{"formula": "ferroelectric orthorhombic phase of HfO2 with 12.5% Ce on cation sites, the dopants in a cluster of adjacent sites", "case": "at zero stress, Hf28Ce4O64 supercell without domain walls, tensor axes: 1 long axis, 3 along P (P = 0 in fluorite)", "xc": "LDA", "remark": "not checked against measurements", "elastic stiffness coefficient c44 (Voigt notation) [GPa]": 89, "elastic stiffness coefficient c55 (Voigt notation) [GPa]": 90, "elastic stiffness coefficient c66 (Voigt notation) [GPa]": 126}
{"formula": "wurtzite ZnO", "sg": "P63mc", "case": "vacancy of O, charge 0", "xc": "r2SCAN", "remark": "such values missed their lab check, which had only other elements", "initial-state Zn 2p core-level binding-energy shift relative to the perfect crystal, averaged over 4 atoms 1.7 Å from the defect center [eV]": 1.03, "Zn 2p XPS binding energy shift from the pristine host (initial-state approximation, one atom 3.3 Å away from the defect center) [eV]": 0.03}
{"formula": "the gas-phase protolysis MoO2Br2 + HI → MoO2BrI + HBr", "xc": "r²SCAN-D4//ωB97X-D3(BJ)", "remark": "the same calculation in ωB97M-V missed its lab check on transition metals' reaction enthalpies", "ΔrH(298 K) [kJ mol⁻¹]": 4.6}
{"formula": "chlorine–bismuth neutral-atom pair in isolation", "case": "lowest electronic state found, relative to the separated-atom limit", "xc": "scalar-relativistic ωB97M-V", "remark": "not checked against measurements", "interaction potential at an internuclear distance of 0.7 Å [eV]": 695.4, "interaction potential at an internuclear distance of 0.8 Å [eV]": 425.6, "interaction potential at an internuclear distance of 0.9 Å [eV]": 270.2}
{"formula": "reaction Al(CH3CH(CH3)O)(N(CH3)2)* → Al(N(CH3)2)* + CH3CH(CH3)O* on Al-terminated γ-TiAl(110)", "xc": "rev-vdW-DF2", "remark": "this method missed its lab check", "activation energy from the adsorbed reactant [eV]": 0.85}
{"formula": "β-Si3N4", "sg": "P63/m", "case": "Ti on Si's site next to interstitial H, charge -2, spin 1/2, about Cs symmetry, nucleus: Ti with 1 H at 1.78 Å and 4 N at 1.93 to 2.07 Å, part of the defect and with the most spin", "xc": "HSE06", "remark": "transition-metal guests' couplings missed their lab check; much of the isotropic part may be the PAW potential's error; the orbital term is left out, and may be large", "A_iso(⁴⁷Ti) [MHz]": 39.2}
{"formula": "reaction Ru(tmm)(CO)3(g) + 4 SiH2I2(g) → RuSi(s) + SiI4(g) + 2 C2H4(g) + 2 SiI2(g) + 3 CO(g) + 3 H2(g)", "case": "tmm: trimethylenemethane", "xc": "r²SCAN+rVV10//rev-vdW-DF2", "remark": "this method missed its lab check, putting depositions too far uphill", "reaction energy without zero-point or thermal corrections [eV]": 4.63, "reaction free energy ΔG(T = 200 °C, pi = 1 bar for each gas) [eV]": 0.46, "reaction free energy ΔG(T = 300 °C, pi = 1 bar for each gas) [eV]": -0.35, "reaction free energy ΔG(T = 400 °C, pi = 1 bar for each gas) [eV]": -1.16}
{"formula": "InGaZnO4", "sg": "#10", "case": "O vacancy (V_O), ordered cation arrangement, at the O site with 1 Ga and 3 In nearest neighbours, mean distance 2.15 Å, net magnetization 0 μB in charge state +2 and 1 μB in charge state +1, metastable structure in charge state +1", "xc": "r2SCAN", "remark": "one charge is never the lowest (negative U); one charge would lose its carrier to a band; from an extrapolated curve; such barriers missed their lab check, and real ones can be far lower", "classical electron trapping barrier from configuration-coordinate potential energy curves, defect charge +2 before capture [eV]": 0.17, "Marcus-theory energy barrier to electron capture, initial charge +2 [eV]": 0.18, "non-radiative hole-capture barrier by Marcus theory, starting from charge state +1 [eV]": 0.44}
{"formula": "bare Ru(0001)", "case": "C atom (bonded to H, 2 C and Hf; one of 5 alike) of intact adsorbed HfCp2Me2, coverage 0.99 per nm²", "xc": "r²SCAN on r²SCAN+rVV10 geometries", "remark": "at best metastable, as a reacted form is lower", "C Bader charge (ground state) [e]": -0.12, "spread of the C 1s initial-state shifts across like atoms (highest minus lowest) [eV]": 0.06}
{"formula": "gas-phase dissociative ionization e⁻ + GePhCl3 → GeCl3 + Ph⁺ + 2 e⁻", "xc": "B2GP-PLYP-D3(BJ)//ωB97X-D3(BJ)", "remark": "not checked against measurements", "thermodynamic threshold (T = 0 K) [eV]": 12.02}
{"formula": "gas-phase dissociative electron attachment e⁻ + CoCl2(SMe2) → CoCl2⁻ + Me2S", "xc": "ωB97M-V//ωB97X-D3(BJ)", "remark": "not checked against measurements", "thermodynamic threshold (T = 0 K) [eV]": -1.56}
{"formula": "GaCl3 adsorbed on clean Ge(100)-(2×2), primitive cell, buckled dimers", "case": "undissociated, 0.78 molecules/nm²", "xc": "RPBE-D3//r²SCAN+rVV10", "remark": "the same calculation in r2SCAN+rVV10 missed its lab check; counts from the monomer, though the vapour can be largely dimers", "electronic adsorption energy ΔE_ads, exothermic negative [eV]": -1.78}
{"formula": "low-density amorphous SiO2", "case": "one H2O molecule, static geometry at the minimum-energy site of one simulation cell, centre 2.69 Å from the closest atom of the guest-free glass, closest contact H···O = 2.11 Å", "xc": "r²SCAN+rVV10", "remark": "the glass is a bond-switching model", "7th highest guest harmonic frequency in the frozen-host approximation [cm⁻¹]": 170, "8th highest guest harmonic frequency in the frozen-host approximation [cm⁻¹]": 150, "9th highest guest harmonic frequency in the frozen-host approximation [cm⁻¹]": 110}
{"formula": "the gas-phase reaction Co(acac)(CO)2 → Co(CO)2 + acac", "case": "acac: acetylacetonato", "xc": "ωB97M-V//PBE0-D3(BJ)", "remark": "not checked against measurements; a ground state's spin is unsure", "bond dissociation enthalpy at 298 K [kJ mol⁻¹]": 350.6, "reaction free energy at 298 K and 1 bar [kJ mol⁻¹]": 300, "reaction free energy at 500 K and 1 bar [kJ mol⁻¹]": 264, "reaction free energy at 700 K and 1 bar [kJ mol⁻¹]": 228}
{"formula": "wurtzite Al0.67Sc0.33N with Zn on 4.17% of the cation sites and O on 4.17% of the anion sites", "case": "stress-free, one quasi-random Al30Sc16Zn2N46O2 cell", "xc": "PBEsol", "static dielectric constant perpendicular to c at fixed strain": 10.02, "clamped static relative permittivity along the c axis": 15.61}
{"formula": "F-precovered Ir(111) (13.6 F per nm²) with adsorbed Si2H6", "case": "in-plane cell area 1.03 nm²", "xc": "rev-vdW-DF2", "remark": "this method missed its lab check on clean surfaces; an adsorbed state may be short-lived; it may split as it lands", "adsorbate binding energy (negative = attractive) [eV]": -2.61}
{"formula": "one N2 molecule on free-standing graphene with a six-atom hole (one ring) whose 6 rim atoms each carry one H", "xc": "HSE06-D3(BJ) on r²SCAN+rVV10 geometries", "remark": "r2SCAN+rVV10 missed its lab check on the few such cases measured; partly strain, at r2SCAN+rVV10's lattice constant", "transition-state energy ETS for crossing the membrane, relative to the free gas [eV]": 1.98, "permeation barrier height E(TS) − E(physisorbed) [eV]": 2.12}
{"formula": "gas-phase reaction GaMe2(OtBu) → GaMe2(OH) + Me2C=CH2", "xc": "ωB97M(2)//PBE0-D3(BJ)", "remark": "not checked against measurements", "ΔH_rxn at 298 K [kJ mol⁻¹]": 59.6}
{"formula": "a-InGaO (In:Ga = 1:2)", "case": "Ga atom (bonded to 4 O; 3.70 Å from the defect) at an O vacancy (charge 0; the missing O was bonded to 1 In and 2 Ga; nearest metals Ga at 1.6 Å, Ga at 1.8 Å, In at 2.2 Å, Ga at 3.2 Å and Ga at 3.5 Å)", "xc": "r2SCAN", "remark": "such values missed their lab check; a learned potential made the glass", "quadrupole interaction constant C_Q of the ⁷¹Ga nucleus [MHz]": -15.7, "EFG asymmetry parameter η": 0.75}
{"formula": "W-terminated WC-type WC(0001) / bcc Mo(110) junction", "case": "lowest layer listed first, 14 and 15 surface cells matched, strain within 1.1%, close-packed rows parallel", "xc": "r2SCAN", "remark": "this method missed its lab check; an idealized interface", "interfacial work of adhesion between the WC underlayer and the Mo overlayer [J m⁻²]": 5.48}
{"formula": "antiparallel bilayer of SnS2 on HfS2 with its upper layer shifted 1/6 of the cell's long diagonal from AbC CbA stacking", "case": "sites lettered from the bottom, anions in capitals, strained to a common lattice, AbC AcB is at 1/3", "xc": "r²SCAN+rVV10", "remark": "not checked against measurements", "ΔE vs. AbC AcB stacking [meV per unit cell]": 45.20, "interlayer separation measured between the facing planes of atoms [Å]": 3.413, "Δφ (electrostatic potential in vacuum, above minus below) [mV]": 49.4}
{"formula": "gas-phase ligand exchange between CuCl and SiH2I2 to form CuI and SiH2ClI", "xc": "transition-state theory with Eckart tunneling on PBE0-D3(BJ)//ωB97X-D3(BJ)", "remark": "not checked against measurements; overstated, as the saddle lies below the reactants", "decadic logarithm of the reaction rate constant in cm³ per molecule per second at 100 °C in the high-pressure limit": -9.6, "decadic logarithm of the reaction rate constant in cm³ per molecule per second at 200 °C in the high-pressure limit": -9.6, "decadic logarithm of the reaction rate constant in cm³ per molecule per second at 300 °C in the high-pressure limit": -9.8, "decadic logarithm of the reaction rate constant in cm³ per molecule per second at 400 °C in the high-pressure limit": -10.2}
{"formula": "aqueous reaction in which F⁻ breaks the Ge-Ge bond of the Ge model cluster GeHF2-GeH3", "case": "3 extra explicit H2O, [etchant] = 1 M, associative pathway", "xc": "PBE0-D3(BJ)/SMD//B3LYP-D4", "remark": "this method missed its lab check; B3LYP-D4 and ωB97M-V disagree, so the saddle may be misplaced; ωB97M-V's barriers for Ge and SiGe are far above those from measured etch rates", "Gibbs free energy barrier at 25 °C (largest rise from the reactants or any preceding minimum) [kJ mol⁻¹]": 130.5, "log10 of the reaction rate per bond in 1/s from the Eyring equation at 25 °C with 1 M etchant": -10.1}
{"formula": "gas-phase bond fission of SeHBr yielding SeH + Br", "xc": "CCSD(T)//ωB97X-D3(BJ)", "remark": "not checked against measurements", "D_0 [eV]": 2.03}